Relaxed structures from a DFT study of these cases:
- W on Zn's site with added H near the interface of amorphous Al2O3 on amorphous InGaZn4O7
- W on Zn's site near the interface of amorphous Al2O3 on amorphous InGaZn4O7

They can include metastable forms and reference structures, such as a clean host or a free molecule. Learned potentials proposed many of the starting structures, and made any amorphous part.

A periodic cell (Al52Ga11In11O155WZn43, charge +3, net moment 1 μB), relaxed in r2SCAN:
273
Lattice="11 0 0 0 11 0 0 0 25.5228" pbc="T T T"
Al 3.586 1.375 0.044
Zn 3.563 4.383 0.047
Zn 0.515 1.346 0.189
O 5.508 3.91 0.157
O 8.551 7.78 0.194
Zn 2.266 6.916 0.282
Al 10.651 4.614 0.35
Zn 5.066 8.638 0.443
Ga 6.628 0.515 0.512
Zn 10.504 7.914 0.47
O 7.004 9.752 0.62
In 7.544 5.842 0.651
O 3.169 8.826 0.773
Zn 8.603 2.321 1.399
O 2.98 5.602 1.429
O 6.013 7.213 1.46
O 3.917 1.92 1.692
O 10.394 1.558 1.828
O 7.745 4 2.027
O 6.862 1.379 2.117
O 10.828 4.488 2.144
O 0.837 7.603 2.089
In 5.699 3.205 2.249
In 7.734 8.463 2.163
Zn 4.451 6.507 2.368
Zn 1.348 5.709 2.562
O 8.705 6.609 2.589
Zn 2.333 8.867 2.597
Zn 10.626 10.902 2.782
Ga 3.033 0.957 3.006
O 1.639 10.683 2.978
Zn 0.33 2.781 3.146
O 9.515 9.338 3.077
O 4.886 4.879 3.311
Zn 10.467 7.638 3.492
In 8.942 4.792 3.597
O 3.784 7.9 3.599
O 6.956 9.565 3.738
Zn 6.328 0.607 3.827
O 2.137 2.39 3.85
O 4.388 10.965 3.768
O 5.448 2.485 4.367
O 1.94 5.452 4.436
Zn 5.199 9.001 4.385
In 3.445 3.841 4.622
O 10.198 3.369 4.703
Ga 8.657 9.991 4.726
O 10.297 0.155 4.823
Zn 5.784 5.755 4.806
O 1.011 8.41 4.816
Zn 1.121 10.371 4.964
O 9.948 6.404 5.082
Zn 2.663 7.247 5.069
O 7.59 4.959 5.258
O 7.661 0.454 5.374
Zn 4.262 0.561 5.623
O 6.447 7.364 5.585
In 0.372 4.826 5.739
Zn 9.424 1.595 5.887
Ga 8.196 6.781 5.915
In 6.444 3.21 6.136
O 4.66 4.68 6.057
O 2.417 0.189 6.154
O 8.928 8.741 6.151
O 4.952 9.72 6.192
In 10.911 8.014 6.54
O 1.836 3.561 6.657
Zn 1.45 1.668 6.761
O 3.329 7.605 6.846
Zn 6.541 10.796 6.842
O 5.359 1.442 6.995
O 8.223 2.488 7.151
Zn 5.377 8.054 7.16
Zn 2.951 9.558 7.316
O 0.569 6.166 7.45
O 10.744 1.426 7.572
O 8.655 6.693 7.773
O 0.976 9.244 7.789
Zn 4.627 5.072 7.933
O 6.172 3.935 8.185
Zn 2.297 6.809 8.236
O 6.72 9.615 8.363
Zn 4.216 1.154 8.525
Zn 9.728 2.81 8.528
Ga 1.957 3.76 8.508
O 5.64 6.7 8.569
In 8.477 8.657 8.602
Zn 0.173 10.808 8.565
Zn 7.003 2.257 8.734
Zn 7.257 5.487 8.652
Zn 10.244 5.619 8.832
O 3.917 10.256 8.897
O 2.657 2.149 9.019
O 3.083 5.077 9.128
O 0.376 3.946 9.426
O 8.744 4.468 9.384
O 9.604 10.077 9.692
O 5.712 1.289 9.88
O 8.62 1.958 10.042
O 2.677 7.616 9.953
Zn 5.783 10.185 10.026
O 1.253 0.01 10.222
Zn 4.916 7.303 10.188
O 10.638 6.857 10.445
O 7.918 7.298 10.425
In 2.911 9.671 10.639
Ga 8.674 0.308 10.852
In 2.182 1.717 11.03
Ga 8.415 3.577 11.061
Zn 3.468 4.944 11.128
Ga 1.353 7.187 11.128
O 6.587 3.771 11.268
O 4.823 8.882 11.278
Zn 10.956 10.074 11.333
Ga 5.456 2.303 11.357
Zn 0.47 4.373 11.384
O 7.224 10.391 11.376
W 9.083 6.794 11.648
O 3.811 3.115 11.714
O 9.661 4.906 11.777
O 4.839 6.12 11.797
O 3.461 0.293 11.895
O 1.237 8.799 11.976
O 1.798 5.686 12.113
O 9.88 0.355 12.254
O 0.79 2.686 12.261
Zn 6.254 5.174 12.599
O 9.56 8.261 12.567
O 8.455 2.553 12.773
O 7.947 6.111 12.944
Zn 4.756 7.759 12.949
Zn 7.162 9.597 13.022
O 5.716 1.437 13.085
Ga 10.203 2.025 13.158
Al 4.165 0.479 13.463
Zn 0.212 8.524 13.688
Zn 4.302 3.249 13.876
O 3.049 7.554 13.866
O 6.44 8.056 13.869
Ga 7.114 2.334 14.015
Al 2.083 6.066 14.044
Zn 1.693 2.647 14.198
O 6.179 3.973 14.198
O 2.817 4.443 14.288
O 0.372 6.707 14.323
O 3.307 1.629 14.39
O 10.212 3.792 14.39
Zn 8.929 5.147 14.366
O 4.279 9.976 14.445
O 0.208 1.396 14.512
O 1.298 9.72 14.758
O 7.043 10.415 14.841
Al 2.874 8.932 14.947
Al 7.349 7.578 15.309
Al 0.401 0.047 15.539
O 7.487 5.844 15.607
O 7.772 1.848 15.675
Al 5.576 9.823 15.669
Al 8.151 0.157 15.949
O 8.944 7.988 15.871
O 9.755 10.472 15.907
Al 6.013 4.644 15.961
O 4.651 3.24 16.136
Al 10.731 3.737 16.056
O 4.607 5.737 16.102
O 2.043 6.058 16.053
Al 0.371 6.67 16.125
O 1.493 3.305 16.216
Al 3.104 4.443 16.168
O 6.247 8.39 16.489
O 10.175 5.43 16.562
O 3.23 8.513 16.605
O 5.264 0.083 16.887
O 0.383 8.234 17.021
Al 9.791 9.022 16.953
O 0.949 0.531 17.056
Al 4.763 1.815 17.133
O 7.305 4.044 17.115
O 9.825 2.848 17.213
Al 8.5 5.365 17.402
Al 3.546 6.536 17.416
Al 1.576 2.039 17.512
Al 7.978 2.442 17.54
O 7.786 0.142 17.711
O 3.176 4.744 17.947
Al 1.954 8.728 17.856
O 3.237 1.593 17.966
Al 6.339 7.715 18.113
O 6.132 2.137 18.291
O 7.665 6.616 18.354
Al 6.164 10.828 18.471
O 4.94 6.796 18.587
O 2.372 7.217 18.598
O 9.476 9.513 18.636
O 1.066 3.007 18.882
O 2.21 10.086 18.909
O 9.163 4.663 19.015
O 8.789 1.974 19.139
Al 10.185 3.161 19.097
O 5.989 9.134 19.09
Al 8.995 0.219 19.315
Al 3.221 0.473 19.358
Al 2.508 4.225 19.481
O 4.939 0.31 19.682
Al 5.717 3.106 19.753
O 6.407 4.743 19.992
Al 9.94 8.548 20.028
O 3.91 3.121 20.108
O 1.112 5.317 20.056
Al 8.129 5.627 20.088
Al 5.136 5.972 20.135
O 0.663 8.421 20.141
O 10.624 0.285 20.282
Al 1.978 6.99 20.321
O 9.107 7.109 20.363
Al 1.127 10.152 20.472
O 7.623 10.924 20.507
Al 4.979 8.738 20.589
O 3.521 5.604 20.652
O 2.279 0.529 20.84
O 10.531 3.075 20.929
O 3.248 8.403 20.968
Al 6.025 0.483 21.204
O 5.828 7.242 21.161
O 5.909 2.239 21.265
Al 0.572 4.393 21.432
O 9.439 9.242 21.592
Al 10.724 1.482 21.683
O 5.302 9.947 21.788
Al 4.185 2.718 21.885
O 8.382 5.568 21.966
O 2.183 3.774 22.064
O 1.788 6.668 22.132
Al 8.942 7.343 22.137
Al 8.362 10.529 22.207
O 0.901 10.077 22.383
O 9.189 1.17 22.493
Al 3.249 5.391 22.538
Al 2.295 0.366 22.624
O 3.949 1.157 22.724
Al 2.905 8.12 22.742
O 4.675 4.169 22.833
O 6.793 0.399 22.97
O 1.007 1.651 22.988
O 10.778 4.833 22.968
O 7.587 7.976 23.015
O 4.167 6.903 23.144
Al 5.93 7.282 23.098
O 10.37 7.523 23.214
Al 8.938 4.632 23.326
O 7.539 3.439 23.398
Al 10.565 9.332 23.4
Al 7.882 1.726 23.546
O 3.2 9.878 23.516
Al 4.991 10.515 23.481
Al 0.75 6.398 23.642
Al 1.606 3.307 23.799
O 8.912 9.986 23.876
Al 6.021 4.264 23.995
O 2.253 5.137 24.107
O 6.501 5.931 24.202
O 1.866 7.902 24.212
O 5.729 8.888 24.166
Al 7.684 8.906 24.583
O 3.015 2.751 24.72
Al 2.066 9.583 25.039
O 5.015 0.426 25.105
O 0.383 3.193 25.142
O 9.054 4.777 25.11
O 0.24 9.565 25.111
O 7.987 1.495 25.263
O 0.309 6.179 25.417
O 2.146 0.341 25.515

A periodic cell (Al52Ga11In11O155WZn43, charge +4), relaxed in r2SCAN:
273
Lattice="11 0 0 0 11 0 0 0 25.5228" pbc="T T T"
O 2.193 0.319 0.031
Al 3.627 1.366 0.046
Zn 3.607 4.349 0.066
Zn 0.567 1.325 0.221
O 5.543 3.861 0.176
Zn 2.374 6.879 0.24
O 8.596 7.778 0.236
Al 10.737 4.593 0.419
Zn 5.1 8.658 0.432
Ga 6.653 0.507 0.535
Zn 10.559 7.884 0.469
O 7.03 9.742 0.64
In 7.589 5.856 0.676
O 3.202 8.797 0.785
Zn 8.622 2.329 1.39
O 3.013 5.584 1.445
O 6.036 7.229 1.479
O 3.932 1.927 1.698
O 10.411 1.567 1.846
O 7.762 4 2.035
O 6.885 1.377 2.135
O 0.828 7.605 2.117
O 10.864 4.491 2.207
In 7.733 8.474 2.201
In 5.723 3.209 2.263
Zn 4.474 6.523 2.372
Zn 1.384 5.738 2.568
O 8.698 6.61 2.631
Zn 2.317 8.873 2.587
Zn 10.585 10.898 2.776
Ga 3.014 0.959 2.979
O 1.615 10.69 2.977
O 9.491 9.341 3.131
Zn 0.328 2.767 3.189
O 4.894 4.894 3.324
Zn 10.442 7.635 3.488
In 8.943 4.776 3.601
O 3.77 7.904 3.6
O 6.947 9.598 3.781
O 4.369 10.991 3.767
Zn 6.308 0.649 3.855
O 2.146 2.392 3.856
O 5.487 2.514 4.365
Zn 5.162 9.041 4.362
O 1.936 5.452 4.453
In 3.452 3.841 4.595
O 10.178 3.378 4.731
O 10.24 0.203 4.81
Zn 5.746 5.76 4.844
O 0.986 8.428 4.811
Ga 8.623 10.043 4.77
Zn 1.05 10.4 4.95
O 9.918 6.408 5.099
Zn 2.648 7.261 5.067
O 7.564 4.917 5.248
O 7.625 0.513 5.443
Zn 4.159 0.551 5.619
O 6.451 7.347 5.633
In 0.364 4.826 5.741
Zn 9.394 1.621 5.946
Ga 8.161 6.671 5.923
O 4.618 4.657 6.072
O 2.335 0.153 6.17
In 6.417 3.21 6.186
O 8.94 8.807 6.214
O 4.875 9.723 6.162
In 10.898 7.984 6.514
O 1.722 3.555 6.714
Zn 6.402 10.887 6.849
Zn 1.491 1.646 6.913
O 3.248 7.594 6.859
O 5.2 1.509 6.97
Zn 5.32 8.098 7.176
O 8.244 2.567 7.282
Zn 2.879 9.532 7.312
O 0.499 6.149 7.439
O 10.713 1.332 7.554
O 8.618 6.665 7.744
O 0.904 9.166 7.846
Zn 4.52 5.044 7.951
O 6.189 4.056 8.187
Zn 2.203 6.822 8.265
O 6.593 9.647 8.289
In 8.414 8.784 8.386
Zn 4.093 1.183 8.56
Zn 9.789 2.663 8.603
Ga 1.761 3.765 8.572
O 5.462 6.721 8.567
Zn 0.192 10.774 8.601
Zn 7.118 5.671 8.759
Zn 10.099 5.685 8.836
Zn 6.961 2.434 8.87
O 3.792 10.264 8.879
O 2.41 2.088 8.987
O 2.944 5.049 9.114
O 0.087 3.99 9.378
O 9.483 10.199 9.552
O 5.657 1.322 9.783
O 8.458 5.112 10.035
O 2.515 7.577 10.006
Zn 5.662 10.143 9.992
O 8.619 2.169 10.145
O 7.889 7.748 10.147
Zn 4.729 7.206 10.223
O 1.142 10.947 10.335
O 10.519 6.774 10.463
In 2.81 9.613 10.639
Ga 8.526 0.374 10.696
In 2.098 1.667 11.132
Zn 3.264 4.908 11.148
Ga 1.169 7.17 11.196
O 4.738 8.829 11.222
Ga 8.269 3.678 11.343
Zn 10.76 9.907 11.277
O 7.05 10.575 11.322
Ga 5.283 2.147 11.364
O 6.437 3.601 11.354
W 8.715 6.815 11.426
O 3.671 3.077 11.527
Zn 0.165 4.437 11.539
O 3.65 0.298 11.644
O 4.596 6.086 11.842
O 0.452 2.604 12.031
O 1.636 5.639 12.132
O 1.047 8.757 12.063
O 9.598 0.117 12.208
O 9.441 5.047 12.249
O 7.266 6.34 12.309
Zn 5.925 4.989 12.627
O 9.296 8.143 12.555
O 8.435 2.528 12.938
Zn 4.806 7.793 12.929
Ga 10.098 1.713 13.005
Zn 7.432 9.759 12.954
O 5.527 1.487 13.195
Al 3.985 0.469 13.35
O 2.804 1.618 13.805
O 3.066 7.575 13.831
Zn 10.87 8.48 13.831
Zn 4.176 3.079 13.949
Al 2.113 6.077 14.013
O 6.374 8.437 13.958
Ga 7.043 2.235 14.132
Zn 1.369 2.856 14.164
O 2.83 4.46 14.239
Zn 9.34 5.337 14.241
O 6.168 3.903 14.252
O 0.418 6.706 14.412
O 4.186 10.061 14.391
O 0.018 1.356 14.471
O 10.634 3.986 14.49
O 1.189 9.672 14.739
O 7.176 10.69 14.73
Al 2.816 8.958 14.904
O 7.633 6.002 14.999
Al 7.516 7.733 15.19
Al 5.699 9.823 15.369
Al 0.401 0.062 15.524
O 9.172 8.197 15.511
Al 6.356 4.935 15.735
O 7.769 1.932 15.84
O 4.35 2.927 15.937
Al 8.173 0.231 16.073
Al 3.193 4.357 16.118
O 4.771 5.636 16.058
O 2.209 6.051 16.075
O 9.787 10.582 16.129
Al 10.886 3.875 16.188
Al 0.575 6.707 16.195
O 1.581 3.308 16.267
O 6.41 8.521 16.43
O 3.259 8.535 16.544
O 5.316 0.062 16.741
O 10.389 5.542 16.764
O 1.138 0.544 16.954
O 7.527 4.359 16.988
Al 9.826 8.995 16.955
Al 4.821 1.782 17.124
O 0.448 8.24 17.083
O 9.861 3.036 17.268
Al 3.679 6.443 17.393
Al 1.722 2.023 17.509
Al 7.996 2.68 17.518
Al 8.813 5.434 17.622
Al 2.061 8.707 17.838
O 7.731 10.967 17.785
O 3.303 4.682 17.922
O 8.034 6.953 17.879
Al 6.486 7.696 18
O 3.34 1.565 18.052
O 6.182 2.423 18.158
Al 6.093 10.576 18.291
O 5.176 6.639 18.492
O 2.546 7.204 18.599
O 9.526 9.443 18.663
O 1.139 2.959 18.89
O 2.258 10.043 18.928
O 8.821 1.923 19.042
Al 10.262 3.075 19.115
O 5.957 9 19.078
O 9.207 4.629 19.192
Al 8.984 0.151 19.274
Al 3.303 0.409 19.378
Al 2.596 4.192 19.451
O 5.079 0.314 19.555
Al 5.76 3.107 19.74
O 1.202 5.274 20.05
Al 9.938 8.429 20.026
O 3.984 3.131 20.132
O 6.537 4.736 20.075
Al 5.24 5.966 20.127
O 0.682 8.332 20.151
O 10.657 0.254 20.282
Al 2.061 6.96 20.315
Al 8.225 5.408 20.421
O 8.959 7.045 20.401
Al 1.146 10.102 20.463
O 3.619 5.604 20.643
Al 5.024 8.692 20.622
O 7.74 10.851 20.567
O 2.348 0.469 20.848
O 10.591 3.031 20.939
O 3.293 8.372 20.983
Al 6.14 0.446 21.121
O 5.977 2.198 21.23
O 5.877 7.219 21.204
Al 0.679 4.331 21.43
O 9.504 9.142 21.621
Al 10.776 1.428 21.692
O 5.313 9.979 21.736
Al 4.247 2.699 21.898
O 2.283 3.742 22.08
O 1.852 6.617 22.134
O 8.523 5.516 22.161
Al 8.991 7.333 22.206
Al 8.448 10.484 22.217
O 0.938 10.051 22.384
O 9.253 1.137 22.527
Al 3.33 5.368 22.539
Al 2.345 0.343 22.624
O 3.994 1.149 22.748
Al 2.95 8.1 22.75
O 4.765 4.148 22.841
O 6.84 0.363 22.971
O 1.059 1.632 22.993
O 10.908 4.717 23.015
Al 5.965 7.265 23.148
O 7.628 7.931 23.075
O 4.211 6.889 23.175
O 10.437 7.463 23.254
Al 10.633 9.284 23.414
Al 5.043 10.548 23.45
O 7.622 3.398 23.454
Al 9.085 4.52 23.455
O 3.244 9.868 23.521
Al 7.927 1.669 23.564
Al 0.833 6.353 23.66
Al 1.638 3.297 23.808
O 8.976 9.944 23.887
Al 6.088 4.234 24.029
O 2.333 5.127 24.123
O 1.911 7.886 24.21
O 5.767 8.899 24.157
O 6.524 5.91 24.265
Al 7.728 8.9 24.611
O 3.05 2.735 24.722
Al 2.116 9.569 25.045
O 5.056 0.418 25.114
O 0.294 9.54 25.125
O 0.447 3.173 25.192
O 9.13 4.736 25.208
O 8.036 1.446 25.283
O 0.388 6.146 25.444

A periodic cell (Al52Ga11In11O155WZn43, charge +4), relaxed in r2SCAN:
273
Lattice="11 0 0 0 11 0 0 0 25.5228" pbc="T T T"
O 2.161 0.33 0.039
Al 3.595 1.371 0.049
Zn 3.583 4.355 0.059
Zn 0.52 1.335 0.162
O 5.524 3.911 0.165
Zn 2.368 6.848 0.161
O 8.56 7.787 0.225
Al 10.655 4.623 0.342
Zn 5.077 8.654 0.444
Ga 6.642 0.523 0.514
Zn 10.53 7.918 0.453
In 7.542 5.866 0.627
O 7.009 9.759 0.641
O 3.178 8.8 0.764
Zn 8.618 2.34 1.376
O 2.998 5.605 1.429
O 6.028 7.228 1.482
O 3.934 1.939 1.694
O 10.405 1.574 1.828
O 7.759 4.025 2.013
O 6.884 1.396 2.12
O 10.824 4.507 2.146
O 0.804 7.627 2.107
In 5.721 3.221 2.246
In 7.729 8.489 2.189
Zn 4.454 6.529 2.365
Zn 1.347 5.754 2.514
Zn 2.308 8.869 2.558
O 8.709 6.649 2.659
Zn 10.612 10.916 2.776
Ga 3.029 0.972 2.986
O 1.64 10.697 2.981
Zn 0.342 2.797 3.129
O 9.496 9.367 3.119
O 4.901 4.902 3.32
Zn 10.431 7.649 3.478
In 8.946 4.798 3.577
O 3.781 7.931 3.587
O 4.394 0.015 3.779
Zn 6.349 0.654 3.841
O 2.151 2.413 3.842
O 6.957 9.607 3.785
Zn 5.159 9.075 4.349
O 5.51 2.518 4.374
O 1.945 5.473 4.411
In 3.457 3.864 4.596
O 10.202 3.394 4.697
O 10.293 0.191 4.816
Zn 5.786 5.766 4.821
O 1.006 8.436 4.811
Ga 8.66 10.031 4.767
Zn 1.112 10.402 4.949
Zn 2.659 7.278 5.046
O 9.948 6.426 5.122
O 7.603 4.946 5.258
O 7.678 0.515 5.428
Zn 4.246 0.59 5.631
O 6.477 7.352 5.623
In 0.389 4.837 5.701
Zn 9.439 1.623 5.906
Ga 8.199 6.735 5.935
O 4.655 4.668 6.069
O 2.414 0.154 6.171
In 6.471 3.235 6.168
O 8.949 8.797 6.227
O 4.944 9.747 6.179
In 10.918 7.994 6.512
O 1.789 3.555 6.642
O 3.318 7.61 6.828
Zn 1.53 1.646 6.865
Zn 6.506 10.85 6.85
O 5.331 1.502 6.996
Zn 5.368 8.09 7.143
O 8.313 2.584 7.251
Zn 2.965 9.555 7.33
O 0.567 6.138 7.423
O 10.778 1.292 7.529
O 8.664 6.702 7.783
O 0.988 9.12 7.846
Zn 4.592 5.084 7.938
O 6.236 4.044 8.192
Zn 2.264 6.863 8.236
O 6.672 9.646 8.338
Ga 1.883 3.795 8.485
In 8.448 8.727 8.543
Zn 4.208 1.194 8.552
Zn 9.855 2.62 8.56
O 5.549 6.746 8.56
Zn 0.216 10.717 8.572
Zn 7.02 2.397 8.827
Zn 7.166 5.648 8.775
Zn 10.17 5.651 8.79
O 2.544 2.133 8.935
O 3.896 10.291 8.914
O 3.025 5.067 9.124
O 0.202 3.951 9.303
O 9.551 10.165 9.621
O 5.72 1.343 9.859
O 8.548 5.134 9.995
O 2.689 7.603 9.967
Zn 5.771 10.202 10.028
O 8.672 2.15 10.088
Zn 4.881 7.312 10.216
O 1.252 10.959 10.233
O 10.663 6.831 10.366
O 7.862 7.615 10.372
In 2.916 9.644 10.672
Ga 8.652 0.398 10.812
In 2.205 1.668 11.012
Ga 1.335 7.171 11.123
Zn 3.481 4.917 11.159
Ga 8.422 3.676 11.258
Zn 0.519 4.337 11.317
O 4.839 8.89 11.299
Zn 10.917 10.044 11.341
Ga 5.44 2.265 11.409
O 6.571 3.719 11.354
W 9 6.758 11.449
O 7.186 10.525 11.372
O 3.774 3.07 11.628
O 4.844 6.108 11.794
O 3.513 0.279 11.881
O 9.838 4.907 11.984
O 1.227 8.782 11.971
O 0.778 2.643 12.146
O 1.802 5.665 12.092
O 9.849 0.356 12.194
O 9.608 8.151 12.439
Zn 6.24 5.172 12.661
O 8.498 2.567 12.848
O 7.966 6.08 12.809
Zn 4.77 7.738 12.975
Zn 7.141 9.616 12.977
O 5.708 1.443 13.137
Ga 10.253 1.98 13.145
Al 4.161 0.453 13.481
Zn 0.152 8.472 13.661
O 3.031 7.507 13.85
O 6.493 8.038 13.82
Zn 4.319 3.191 13.998
Zn 9.649 5.319 13.967
Al 2.076 6.013 14.046
Ga 7.125 2.37 14.057
Zn 1.659 2.644 14.221
O 6.155 3.979 14.226
O 0.333 1.206 14.348
O 2.809 4.4 14.277
O 0.278 6.606 14.292
O 3.277 1.593 14.386
O 10.447 3.649 14.396
O 4.272 9.933 14.447
O 1.265 9.585 14.78
O 7.043 10.418 14.821
Al 2.873 8.87 14.954
Al 7.378 7.563 15.289
Al 0.419 10.978 15.516
O 7.778 1.842 15.692
O 7.417 5.879 15.695
Al 5.587 9.828 15.667
O 9 7.966 15.818
Al 8.149 0.15 15.947
O 9.754 10.466 15.906
Al 6.018 4.684 15.973
O 1.988 6.038 16.005
O 4.627 3.228 16.15
Al 10.753 3.719 16.107
O 4.557 5.724 16.088
Al 0.331 6.66 16.141
O 1.514 3.273 16.249
Al 3.087 4.431 16.181
O 10.152 5.396 16.516
O 6.281 8.407 16.472
O 3.229 8.465 16.615
O 5.258 0.08 16.884
O 0.973 0.499 17.018
O 0.372 8.209 17.044
Al 9.787 9.012 16.951
Al 4.757 1.807 17.15
O 7.275 4.018 17.129
O 9.835 2.797 17.218
Al 8.44 5.38 17.315
Al 3.556 6.538 17.424
Al 1.576 2.001 17.528
Al 7.977 2.436 17.549
O 7.787 0.13 17.711
O 3.155 4.756 17.948
Al 1.948 8.712 17.866
O 3.238 1.578 17.989
Al 6.352 7.713 18.096
O 6.126 2.108 18.308
O 7.682 6.624 18.365
Al 6.163 10.828 18.468
O 4.958 6.785 18.574
O 2.374 7.204 18.604
O 9.476 9.506 18.634
O 1.062 2.985 18.891
O 2.208 10.078 18.909
O 9.166 4.657 18.967
Al 10.175 3.157 19.099
O 5.991 9.128 19.08
O 8.778 1.969 19.154
Al 8.992 0.213 19.314
Al 3.227 0.453 19.368
Al 2.503 4.211 19.477
O 4.94 0.287 19.695
Al 5.727 3.107 19.756
O 6.415 4.742 19.989
Al 8.15 5.628 20.045
Al 9.947 8.545 20.027
O 3.916 3.128 20.114
O 1.119 5.306 20.06
Al 5.148 5.973 20.134
O 0.67 8.416 20.143
O 10.627 0.279 20.283
Al 1.984 6.98 20.323
O 9.134 7.098 20.366
Al 1.13 10.147 20.473
O 7.627 10.914 20.515
Al 4.986 8.744 20.584
O 3.532 5.612 20.661
O 2.28 0.525 20.843
O 10.527 3.076 20.938
O 3.251 8.409 20.966
Al 6.031 0.477 21.205
O 5.827 7.247 21.166
O 5.912 2.234 21.268
Al 0.575 4.389 21.435
O 9.445 9.236 21.598
Al 10.725 1.479 21.681
O 5.31 9.941 21.798
Al 4.196 2.717 21.886
O 8.386 5.561 21.957
O 2.183 3.78 22.082
O 1.79 6.665 22.135
Al 8.941 7.333 22.133
Al 8.365 10.524 22.208
O 0.91 10.07 22.385
O 9.194 1.164 22.497
Al 3.257 5.396 22.537
Al 2.301 0.364 22.622
O 3.952 1.16 22.734
Al 2.903 8.132 22.732
O 4.678 4.168 22.842
O 6.795 0.401 22.977
O 1.008 1.644 23.002
O 10.789 4.833 22.978
O 7.595 7.964 23.03
Al 5.93 7.292 23.094
O 4.164 6.918 23.16
O 10.361 7.522 23.227
Al 8.944 4.632 23.315
O 7.546 3.441 23.406
Al 10.565 9.333 23.393
Al 7.886 1.726 23.541
O 3.206 9.886 23.527
Al 5 10.522 23.484
Al 0.739 6.404 23.632
Al 1.608 3.305 23.802
O 8.913 9.985 23.882
Al 6.029 4.266 23.993
O 2.278 5.15 24.125
O 6.489 5.937 24.212
O 1.854 7.917 24.198
O 5.745 8.896 24.177
Al 7.692 8.905 24.59
O 3.01 2.743 24.731
Al 2.071 9.581 25.041
O 5.026 0.427 25.118
O 9.058 4.794 25.106
O 0.243 9.583 25.111
O 0.386 3.195 25.15
O 7.999 1.497 25.261
O 0.333 6.181 25.423
